Within PBEsol, Ni on the Hg site (Ni$_{Hg}$) in HgTe (mercury telluride) (F$\bar{4}$3m, #216) (1 in 16) (remark: doubtful) is found to have a substitution energy of 0.71 eV.
K on the Ba site (K$_{Ba}$) (site 3 of 3) in intermetallic Ba$_{5}$Pd$_{2}$Sn (Fmmm, #69) (1 in 20) was studied in PBEsol (remark: doubtful), where its substitution energy equals 0.66 eV.
Li on the Ag site (Li$_{Ag}$) in intermetallic AgCu$_{7}$ (Cmmm, #65) (1 in 4) was studied in BEEF-vdW (remark: doubtful: it includes the strain energy of another functional's geometry), where its substitution energy equals -0.59 eV.
Within HSE06, I on the Te site (I$_{Te}$) (site 2 of 4) in a sheet of TaMoTe$_{4}$ (tantalum molybdenum telluride) (1 in 24) (remark: doubtful: it includes the strain energy of another functional's geometry) is found to have a substitution energy of 0.03 eV.
Within MS-PBEl, Se on the As site (Se$_{As}$) in Al3 As1 In1 Sb3 (P1, #1) (1 in 4) (remark: doubtful) is found to have a substitution energy of 0.54 eV.
In on the Al site (In$_{Al}$) (site 1 of 5) in intermetallic NiAg$_{4}$Al$_{5}$ (Pm, #6) (1 in 20) was studied in PET-MAD-S 1.6 (machine-learned potential), where its substitution energy equals 0.31 eV.
Pb on the Sn site (Pb$_{Sn}$) (site 1 of 4) in intermetallic Ba$_{2}$Ga$_{3}$Sn$_{5}$ (C222, #21) (1 in 15) was studied in PBEsol, where its substitution energy equals 0.29 eV.
Within r2SCAN+rVV10, As on the S site (As$_{S}$) (site 3 of 4) in Pb$_{7}$SnS$_{8}$ (lead tin sulfide) (P4/mmm, #123) (1 in 16) (remark: doubtful) is found to have a substitution energy of 1.79 eV.